{"formula": "Ru2HfGe2", "sg": "I4/mmm, no. 139", "xc": "MS0", "volume [Å³ per atom]": 16.1}
{"formula": "WMoCr2C2", "sg": "Pm, no. 6", "xc": "r2SCAN", "density of states within about 0.2 eV of the Fermi level [states/eV per atom]": 0.710, "shear modulus (Hill average) [GPa]": 157.3, "Young's modulus (Hill average) [GPa]": 403.4, "Poisson's ratio (Hill average)": 0.282, "longitudinal speed of sound in a polycrystal [km/s]": 7.143, "transverse speed of sound in a polycrystal [km/s]": 3.936}
{"formula": "AgCuIn", "sg": "P-6m2", "case": "at 6 GPa", "xc": "PBEsol", "volume [Å³ per atom]": 15.8}
{"formula": "Rb3VTe4", "sg": "I-43m, no. 217", "xc": "LDA", "volume [Å³ per atom]": 37.2}
{"formula": "D8m Mo5Si3", "xc": "LDA", "density of states within about 0.4 eV of the Fermi level [states/eV per atom]": 0.661}
{"formula": "PtBiS", "sg": "P213, no. 198", "xc": "PBEsol", "bulk modulus [GPa]": 112}
{"formula": "Ca2MnI6", "sg": "R-3, no. 148", "xc": "BEEF-vdW", "largest spin moment on one atom [μB]": 4.430}
{"formula": "Hg3Zn5S7Se", "sg": "P3m1, no. 156", "xc": "LDA", "electron effective mass [electron masses]": 0.08}
{"formula": "TaMoIrRh", "sg": "Pmmm, no. 47", "xc": "rev-vdW-DF2", "elastic Debye temperature [K]": 390.8}
{"formula": "CaMg2S3", "sg": "C2/m, no. 12", "xc": "WC", "remark": "doubtful", "electron effective mass [electron masses]": 0.45}
{"formula": "Pd12AuPb3", "sg": "P4/mmm", "xc": "r2SCAN", "volume [Å³ per atom]": 16.6}
{"formula": "BaLaPd2P2", "sg": "P-3m1, no. 164", "case": "-1.2% isotropic strain within the (0001) plane", "xc": "PBEsol", "density of states within about 0.2 eV of the Fermi level [states/eV per atom]": 0.263, "energy relative to the unstrained cell [meV/atom]": 4.467, "mean in-plane stress, positive in tension [GPa]": -2.701}
{"formula": "TiNbPb2As2", "sg": "P4mm, no. 99", "xc": "HSEsol", "calculated band gap [eV]": 0.00}
{"formula": "Mo3Ru4Co", "sg": "Cmm2, no. 35", "xc": "rVV10", "volume [Å³ per atom]": 14.6}
{"formula": "SrBi2O6", "sg": "P-31m", "xc": "SevenNet-0 (machine-learned potential)", "formation energy [eV per atom]": -1.42}
{"formula": "Pb4Hg2S5Se", "sg": "P3m1, no. 156", "xc": "r2SCAN", "density [g/cm³]": 6.265, "mean distance to the nearest neighbour [Å]": 2.714, "lattice constant a [Å]": 4.280, "lattice constant c [Å]": 24.55, "mean distance from the Pb site to its 4 nearest neighbours [Å]": 2.864}